DFT results

low-density amorphous structure of InGaZnO4 at 5.24 grams per cubic centimetre, O atom (bonded to 2 In and 1 Ga; 2.91 Å from the defect) at an O vacancy (charge 0; the missing O was bonded to 2 Ga and 1 Zn; nearest metals Ga at 1.4 Å, Ga at 1.6 Å, Zn at 2.2 Å, Ga at 3.3 Å and In at 3.3 Å) by DFT (r2SCAN) (remark: such values missed their lab check; a learned potential made the glass) -> ¹⁷O NMR quadrupolar coupling parameter C_Q 5.94 MHz, EFG asymmetry parameter η 0.23
amorphous In-Ga-Zn oxide (In:Ga:Zn = 4:1:1), O atom (bonded to 3 In and 1 Zn at 2.01 to 2.27 Å), defect-free, quenched sample 3 by HSE06 on r2SCAN geometries (remark: such values missed their lab check; a learned potential made the glass) -> ¹⁷O NMR quadrupolar coupling parameter C_Q 3.00 MHz
amorphous In-Zn oxide (In:Zn = 5:1), O atom (bonded to 3 In and 1 Zn; 2.96 Å from the defect) at interstitial H (charge -1; as H on metal; nearest metals In at 1.9 Å, In at 2.0 Å, In at 2.7 Å, In at 2.9 Å and In at 3.4 Å) by HSE06 on r2SCAN geometries (remark: such values missed their lab check; a learned potential made the glass; usually not the lowest form at this charge; includes a lasting rearrangement of the glass) -> ¹⁷O NMR quadrupolar coupling parameter C_Q -2.37 MHz
a-In–Ga–Zn–O with cation ratio In:Ga:Zn = 1:3:6, O atom (of a hydroxyl; neighbours Zn at 1.95 Å (which has 4 O), Zn at 2.00 Å (4 O), Zn at 2.33 Å (5 O); H at 0.976 Å; 0.98 Å from the defect) at interstitial H (charge -1; as a hydroxyl; nearest metals Zn at 2.3 Å, Zn at 2.4 Å, Ga at 2.4 Å, Zn at 2.7 Å and Zn at 2.9 Å) by HSE06 on r2SCAN geometries (remark: such values missed their lab check; a learned potential made the glass; metals trap two of the electrons, and in HSE06 such forms are almost never as stable as charge +1) -> ¹⁷O NMR quadrupolar coupling parameter C_Q -5.39 MHz, EFG asymmetry parameter η 0.22
a-In–Ga–Zn–O with cation ratio In:Ga:Zn = 1:2:1, O atom (bonded to 1 In and 2 Ga; 2.95 Å from the defect) at an O vacancy holding one H (charge -1; as H on metal; the missing O was bonded to 3 In and 1 Ga; nearest metals Ga at 2.3 Å, In at 2.3 Å, In at 2.4 Å, In at 2.5 Å and Zn at 3.1 Å) by HSE06 on r2SCAN geometries (remark: such values missed their lab check; a learned potential made the glass; it may ionize in a larger cell; metals trap two of the electrons, and in HSE06 such forms are almost never as stable as charge +1; includes a lasting rearrangement of the glass) -> ¹⁷O NMR quadrupolar coupling parameter C_Q 5.28 MHz
a-In–Ga–Zn–O with cation ratio In:Ga:Zn = 1:3:2, O atom (bonded to 2 Ga and 1 Zn at 1.83 to 1.98 Å), pristine structure from quench run 5 by LAK on r2SCAN geometries (remark: such values missed their lab check; a learned potential made the glass) -> ¹⁷O NMR quadrupolar coupling parameter C_Q 4.71 MHz
amorphous In-Ga-Zn oxide (In:Ga:Zn = 3:1:2), O atom (bonded to 1 In, 1 Ga and 1 Zn; 2.75 Å from the defect) at an O vacancy holding two H (charge 0; as two H on metals; the missing O was bonded to 2 In and 1 Ga; nearest metals Ga at 1.8 Å, In at 2.1 Å, In at 2.4 Å, Ga at 3.4 Å and Zn at 3.5 Å) by DFT (r2SCAN) (remark: such values missed their lab check; a learned potential made the glass) -> ¹⁷O NMR quadrupolar coupling parameter C_Q 4.84 MHz, EFG asymmetry parameter η 0.10
a-In–Ga–Zn–O with cation ratio In:Ga:Zn = 10:1:1, O atom (bonded to 3 In; 3.52 Å from the defect) at an O vacancy holding one H (charge -1; as H on metal; the missing O was bonded to 4 In; nearest metals In at 1.7 Å, In at 1.9 Å, In at 2.2 Å, In at 3.1 Å and In at 3.7 Å) by DFT (r2SCAN) (remark: such values missed their lab check; a learned potential made the glass; it may ionize in a larger cell; metals trap two of the electrons, and in HSE06 such forms are almost never as stable as charge +1) -> ¹⁷O NMR quadrupolar coupling parameter C_Q 4.53 MHz, EFG asymmetry parameter η 0.50
amorphous indium zinc oxide with an atomic In:Zn ratio of 1:1, O atom (bonded to 3 In and 1 Zn; 3.16 Å from the defect) at interstitial H (charge +1; as a hydroxyl; nearest metals Zn at 2.4 Å, In at 2.5 Å, Zn at 2.6 Å, In at 2.7 Å and Zn at 2.7 Å) by LAK on r2SCAN geometries (remark: such values missed their lab check; a learned potential made the glass; includes a lasting rearrangement of the glass) -> ¹⁷O NMR quadrupolar coupling parameter C_Q 1.64 MHz
amorphous indium gallium oxide with an atomic In:Ga ratio of 1:2, O atom (bonded to 1 In and 2 Ga; 3.14 Å from the defect) at an O vacancy (charge 0; the missing O was bonded to 4 Ga; nearest metals Ga at 1.8 Å, Ga at 2.1 Å, Ga at 2.3 Å, Ga at 2.3 Å and Ga at 3.2 Å) by LAK on r2SCAN geometries (remark: such values missed their lab check; a learned potential made the glass) -> ¹⁷O NMR quadrupolar coupling parameter C_Q 3.96 MHz
amorphous Ga2O3 (a-Ga2O3), O atom (of a hydroxyl; neighbours Ga at 1.85 Å (which has 4 O), Ga at 2.16 Å (5 O); H at 0.985 Å; 0.99 Å from the defect) at an O vacancy holding two H (charge +2; as one H on metal and a hydroxyl; the missing O was bonded to 3 Ga; nearest metals Ga at 1.8 Å, Ga at 1.8 Å, Ga at 2.6 Å, Ga at 3.1 Å and Ga at 3.5 Å) by LAK on r2SCAN geometries (remark: such values missed their lab check; a learned potential made the glass) -> ¹⁷O NMR quadrupolar coupling parameter C_Q 7.72 MHz, EFG asymmetry parameter η 0.35
a-In–Ga–Zn–O with cation ratio In:Ga:Zn = 3:1:1, O atom (bonded to 2 In, 1 Ga and 1 Zn; to 2 In and 1 Ga without the defect; 2.77 Å from the defect) at interstitial H (charge +1; as a hydroxyl; nearest metals Zn at 2.5 Å, In at 2.7 Å, Zn at 2.7 Å, In at 2.8 Å and Zn at 2.8 Å) by HSE06 on r2SCAN geometries (remark: such values missed their lab check; a learned potential made the glass) -> ¹⁷O NMR quadrupolar coupling parameter C_Q 3.01 MHz
amorphous In-Ga-Zn oxide (In:Ga:Zn = 4:2:3), O atom (bonded to 3 Ga and 1 Zn; 3.55 Å from the defect) at interstitial H (charge +1; as a hydroxyl; nearest metals Ga at 2.3 Å, Zn at 2.4 Å, Ga at 2.8 Å, In at 3.1 Å and Zn at 3.2 Å) by HSE06 on r2SCAN geometries (remark: such values missed their lab check; a learned potential made the glass) -> ¹⁷O NMR quadrupolar coupling parameter C_Q -2.33 MHz
amorphous In-Ga-Zn oxide (In:Ga:Zn = 2:1:2), O atom (bonded to 1 In and 2 Ga; to 1 In and 3 Ga without the defect; 3.56 Å from the defect) at interstitial H (charge +1; as a hydroxyl; nearest metals Zn at 2.4 Å, In at 2.5 Å, Ga at 2.5 Å, Ga at 2.5 Å and Zn at 2.6 Å) by DFT (r2SCAN) (remark: such values missed their lab check; a learned potential made the glass; the sign means little, as η is near 1) -> ¹⁷O NMR quadrupolar coupling parameter C_Q 3.95 MHz, EFG asymmetry parameter η 0.98
amorphous gallium zinc oxide with an atomic Ga:Zn ratio of 5:1, O atom (bonded to 2 Ga and 1 Zn; 2.18 Å from the defect) at an O vacancy (charge +2; the missing O was bonded to 3 Ga and 1 Zn; nearest metals Ga at 2.1 Å, Ga at 2.3 Å, Ga at 2.8 Å, Zn at 2.9 Å and Ga at 3.1 Å) by DFT (r2SCAN) (remark: such values missed their lab check; a learned potential made the glass; includes a lasting rearrangement of the glass) -> ¹⁷O NMR quadrupolar coupling parameter C_Q 4.51 MHz, EFG asymmetry parameter η 0.47
amorphous In-Ga-Zn oxide (In:Ga:Zn = 5:1:3), O atom (neighbours Zn at 1.91 Å (which has 4 O), In at 2.07 Å (5 O), In at 2.18 Å (6 O); 2.35 Å from the defect) at an O vacancy holding one H (charge +1; as H on metal; the missing O was bonded to 2 In, 1 Ga and 1 Zn; nearest metals In at 2.0 Å, In at 2.2 Å, Zn at 2.5 Å, Ga at 2.8 Å and Zn at 3.6 Å) by LAK on r2SCAN geometries (remark: such values missed their lab check; a learned potential made the glass; the structure isn't a minimum in HSE06) -> ¹⁷O NMR quadrupolar coupling parameter C_Q 2.98 MHz, EFG asymmetry parameter η 0.89
amorphous Ga-Zn oxide (Ga:Zn = 2:1), O atom (bonded to 2 Ga and 1 Zn; 2.43 Å from the defect) at an O vacancy holding two H (charge 0; as two H on metals; the missing O was bonded to 3 Ga; nearest metals Ga at 1.6 Å, Ga at 2.2 Å, Ga at 3.1 Å, Zn at 3.2 Å and Ga at 3.3 Å) by HSE06 on r2SCAN geometries (remark: such values missed their lab check; a learned potential made the glass; the sign means little, as η is near 1) -> ¹⁷O NMR quadrupolar coupling parameter C_Q -3.61 MHz
a-In–Ga–Zn–O with cation ratio In:Ga:Zn = 1:4:1, O atom (bonded to 2 Ga and 1 Zn; 1.58 Å from the defect) at an O vacancy holding two H (charge +2; as one H on metal and a hydroxyl; the missing O was bonded to 1 In and 2 Ga; nearest metals Ga at 1.6 Å, Ga at 2.0 Å, In at 2.6 Å, Ga at 3.2 Å and Ga at 3.3 Å) by DFT (r2SCAN) (remark: such values missed their lab check; a learned potential made the glass) -> ¹⁷O NMR quadrupolar coupling parameter C_Q 3.81 MHz, EFG asymmetry parameter η 0.29
amorphous In2O3 (a-In2O3), O atom (bonded to 4 In at 2.14 to 2.51 Å), pristine structure from quench run 2 by DFT (r2SCAN) (remark: such values missed their lab check; a learned potential made the glass) -> ¹⁷O NMR quadrupolar coupling parameter C_Q 3.10 MHz, EFG asymmetry parameter η 0.37
amorphous In-Ga-Zn oxide (In:Ga:Zn = 2:2:1), O atom (bonded to 1 In, 1 Ga and 1 Zn; 2.56 Å from the defect) at interstitial H (charge -1; as H on metal; nearest metals In at 1.8 Å, In at 1.9 Å, Ga at 2.7 Å, Ga at 3.2 Å and In at 3.4 Å) by LAK on r2SCAN geometries (remark: such values missed their lab check; a learned potential made the glass; usually not the lowest form at this charge) -> ¹⁷O NMR quadrupolar coupling parameter C_Q 5.35 MHz
amorphous indium gallium oxide with an atomic In:Ga ratio of 1:1, O atom (bonded to 3 In and 1 Ga at 1.87 to 2.41 Å), pristine structure from quench run 4 by LAK on r2SCAN geometries (remark: such values missed their lab check; a learned potential made the glass) -> ¹⁷O NMR quadrupolar coupling parameter C_Q 2.99 MHz
a-In–Ga–Zn–O with cation ratio In:Ga:Zn = 2:1:3, O atom (bonded to 1 In, 1 Ga and 1 Zn at 1.85 to 2.21 Å), pristine structure from quench run 1 by r2SCAN with semicore states (remark: such values missed their lab check; a learned potential made the glass) -> ¹⁷O NMR quadrupolar coupling parameter C_Q 4.43 MHz
a-In–Ga–Zn–O with cation ratio In:Ga:Zn = 5:1:6, O atom (bonded to 2 In and 2 Zn at 2.03 to 2.23 Å), pristine structure from quench run 3 by LAK on r2SCAN geometries (remark: such values missed their lab check; a learned potential made the glass) -> ¹⁷O NMR quadrupolar coupling parameter C_Q 2.44 MHz
amorphous In-Ga-Zn oxide (In:Ga:Zn = 2:3:1), O atom (bonded to 2 Ga and 1 Zn at 1.85 to 1.97 Å), defect-free, quenched sample 1 by r2SCAN with semicore states (remark: such values missed their lab check; a learned potential made the glass) -> ¹⁷O NMR quadrupolar coupling parameter C_Q 5.46 MHz
amorphous indium zinc oxide with an atomic In:Zn ratio of 1:5, O atom (bonded to 1 In and 3 Zn at 1.92 to 2.13 Å) (the lower in coupling of 2 such), pristine structure from quench run 2 by DFT (r2SCAN) (remark: such values missed their lab check; a learned potential made the glass; the sign means little, as η is near 1) -> ¹⁷O NMR quadrupolar coupling parameter C_Q -1.38 MHz, EFG asymmetry parameter η 0.91